polar orthorhombic (Pca21) ZrO2 with Si on 6.25% of the cation sites, with the dopants filling adjacent cation planes in turn, normal to the polar phase's b axis, stress-free, Zr30Si2O64 cell by r2SCAN+rVV10 => orientationally averaged static dielectric constant, clamped cell 28.0, static dielectric constant along the long a axis at fixed strain 20.7, static dielectric tensor component ε22 at constant strain 28.5, εcc(0) at fixed strain, c being the polar axis 34.9
gas-phase electron-impact dissociative ionization e + CH₂NH₂ → NH₂CH⁺ + H + 2e, parent molecule: aminomethyl radical by B2GP-PLYP-D3(BJ)//ωB97X-D3(BJ) (remark: not checked against measurements) => thermodynamic energy threshold E_thr at 0 K 11.22 eV
the gas-phase protolysis MoO2Br2 + H2O2 → MoO2(OOH)Br + HBr by PW6B95-D3(BJ)//ωB97X-D3(BJ) (remark: the same calculation in ωB97M-V missed its lab check on transition metals' reaction enthalpies) => ΔH of reaction at 298 K 21.9 kJ/mol
SiOCH model surface of methylated a-SiO₂ (2.8 Si-CH₃/nm², 1.4 OH/nm²), reaction O-H* + AlMe2(OiPr) → O-AlMe2* + iPrOH (AlMe2(OiPr) = isopropoxodimethylaluminium), 1.45 nm² of surface per supercell by HSE06-D3(BJ)//r2SCAN+rVV10 (remark: not checked against measurements; one patch of a glass that a learned potential made; the slab may have a lower form) => adsorbed-product state energy with respect to the isolated reactants -2.09 eV, net reaction energy with reactants and products at infinite separation -0.65 eV, by-product desorption energy 1.43 eV
one titanium atom incorporated on the silicon sublattice of NiSi at 3.3 Å below the Ni/Si-terminated (010) face, unit cell with b < a < c by r2SCAN+rVV10 on rescaled rev-vdW-DF2 geometries (remark: the same calculation in rev-vdW-DF2 missed its lab check on pure metals) => formation energy of substitutional Ti on the Si site (referenced to the elemental solids) 0.43 eV, segregation energy relative to the equivalent site 5.0 Å below the surface (negative if this site is favored) -0.31 eV
dissociative attachment process e + SbF₂Br → F⁻ + SbFBr in the gas phase by PBE0-D3(BJ)//ωB97X-D3(BJ) (remark: not checked against measurements) => thermodynamic energy threshold E_thr at 0 K 1.38 eV
the reaction Ir(EtCp)(chd)* → Ir(cyclo[C(CHCH3)CHCHCHCH])(chd)* + H* on Ir(211) precovered with 7.7 O per nm², 1.82 nm² cell, chd: 1,3-cyclohexadiene by optB88-vdW//rev-vdW-DF2 (remark: the same calculation in rev-vdW-DF2 missed its lab check on clean surfaces' barriers; DFT didn't follow the whole path; it binds differently on the clean surface; the clean surface's value is doubtful) => change in transition-state energy from the clean surface, with both energies relative to the gas 3.31 eV
the gas-phase ion-pair formation e⁻ + RuCp(allyl)(CO) → RuCp(CO)⁺ + allyl⁻ + e⁻ by PBE0-D3(BJ)//ωB97X-D3(BJ) (remark: not checked against measurements) => thermodynamic energy threshold E_thr at 0 K 9.63 eV
amorphous In-Ga-Zn-O (In:Ga:Zn = 2:3:1), In atom (neighbours O at 2.07, 2.13, 2.16, 2.29, 2.34, 2.35 and 2.63 Å; nearest metal In at 3.20 Å; 5.88 Å from the defect) at an O vacancy (charge +1; the missing O was bonded to 2 In, 1 Ga and 1 Zn; nearest metals Zn at 1.6 Å, In at 1.9 Å, In at 2.4 Å, Ga at 2.6 Å and Ga at 3.7 Å) by HSE06 on r2SCAN geometries (remark: not checked against measurements; a learned potential made the glass; it may ionize in a larger cell; this method's Ga and In couplings were 30 to 70% too small in two measured radicals; the isotropic part lacks core polarization; this form is never the stable one in HSE06) => a_iso(¹¹⁵In) 69.5 MHz, principal value of A(¹¹⁵In) with the smallest magnitude 68.3 MHz, principal hyperfine parameter Aii of ¹¹⁵In (second largest in magnitude) 68.4 MHz, principal value of A(¹¹⁵In) with the largest magnitude 71.7 MHz
amorphous In-Ga-Zn-O (In:Ga:Zn = 1:1:4), O atom (bonded to 1 Ga and 3 Zn; 3.08 Å from the defect) at an O vacancy holding one H (charge +1; as H on metal; the missing O was bonded to 1 Ga and 2 Zn; nearest metals Ga at 1.7 Å, Zn at 1.9 Å, Zn at 2.9 Å, Ga at 3.4 Å and Zn at 3.4 Å) by DFT-r2SCAN (remark: not checked against measurements; a learned potential made the glass; without the cell's charged background, about 0.2 eV higher per unit of positive charge; with the core hole its sign may differ) => initial-state ΔBE(O 1s) vs. the O mean in the defect-free film 0.41 eV, initial-state ΔBE(O 1s) vs. the same atom without the defect 0.14 eV
AsH3 adsorbed on Si(100)-(2×1), with one NH2 and one H on each dimer, and every NH2 on the same side of the row, coverage 0.85 per nm², intact by HSE06-D3//r2SCAN+rVV10 (remark: not checked against measurements) => adsorbate binding energy Eb (more negative = stronger binding) -0.28 eV
single adatom of Cu on Ta(110) with one quarter of its top-layer sites taken by Sn by transition-state theory on RPBE with r2SCAN+rVV10's prefactor (remark: not checked against measurements; the added element's arrangement is assumed; the prefactor is assumed, and may be tenfold off) => kex per path, adatom ↔ surface atom (T = 25 °C) 7.5e-06 s⁻¹, kex per path, adatom ↔ surface atom (T = 100 °C) 0.024 s⁻¹, kex per path, adatom ↔ surface atom (T = 250 °C) 240 s⁻¹, kex per path, adatom ↔ surface atom (T = 400 °C) 39000 s⁻¹
amorphous In-Ga-Zn-O (In:Ga:Zn = 1:1:2), O atom (bonded to 1 In and 3 Zn; 3.74 Å from the defect) at interstitial H (charge +1; as a hydroxyl; nearest metals Zn at 2.3 Å, Zn at 2.5 Å, Ga at 2.5 Å, In at 2.9 Å and Ga at 3.0 Å) by HSE06 on r2SCAN geometries (remark: such values missed their lab check; a learned potential made the glass) => C_Q(¹⁷O) -2.86 MHz
Ti(NH₂)Cl₄* → Ti(HCl)(NH)Cl₃* on N/Ti-terminated TiN(100) by r2SCAN+rVV10//rev-vdW-DF2 (remark: this method puts whole depositions too far uphill) => energy of reaction with all species adsorbed separately 1.38 eV
aluminum-doped silicon (Fd-3m) with a substitutional dopant concentration of 3.9×10²⁰ cm⁻³ (0.781 at.%), neutral dopants arranged periodically, fixed undoped r2SCAN cell, without spin-orbit interaction by LAK on r2SCAN geometries (remark: not checked against measurements) => dopant scattering strength for holes 0.23 eV from the band edge at scattering vector 0.50 Å⁻¹, as rms matrix element times cell volume 52 eV Å³
H-covered AlN(0001), reaction GaH(g) + H* → GaH2* (insertion in a surface bond) at a surface Al atom, H on three top atoms in four, 1.00 nm² cell by RPBE//r2SCAN+rVV10 (remark: not checked against measurements) => activation barrier from the adsorbed state 1.23 eV, transition-state energy relative to the separated reactants -0.88 eV, activation energy for the back reaction 1.22 eV